First-principles data

- Y3Pt2Au (P4/mmm): DFT-r2SCAN states at Fermi level with spin-orbit coupling 0.58 per eV per atom
- PtZnBi₂O₆ (#14): DFT-r2SCAN electron density of states mass 1.6 m_e, effective density of conduction states at 300 K 5.1e+19 per cm³, distance to the next conduction band 0.00 eV, hole mass 2.3 m_e, hole density of states mass 5.6 m_e, effective density of valence states at 300 K 3.3e+20 per cm³
- In₅NiY₃ (#189): DFT-r2SCAN interband ε2 (0.5 eV) 42, interband ε2 (0.75 eV) 30, interband ε2 (1 eV) 26, interband ε2 (1.25 eV) 29, interband ε2 (1.5 eV) 30, interband ε2 (2 eV) 18
- AlScGe (#62): DFT-r2SCAN mean Bader charge (Sc) 1.41 e, mean Bader charge (Al) 1.05 e, mean Bader charge (Ge) -2.45 e